First-principles data

Within r²SCAN shifted to the HSE06 gap, CsCu(SO4)2 (C2/m, No. 12) is found to have a refractive index at 589 nm at 22° to the c axis of 2.47, a principal refractive index at 589 nm (14° from a) of 2.86 and a refractive index n at 6° from [010] (λ = 589 nm) of 3.69. Ba3AuZn (P2_1/m, No. 11) was studied in r2SCAN meta-GGA, where its bulk modulus B_0 equals 15 GPa.